First-principles data

r2SCAN meta-GGA predicts that LaPt₂Sb₂ (P2₁/m) has a formation energy per atom of -0.99 eV per atom.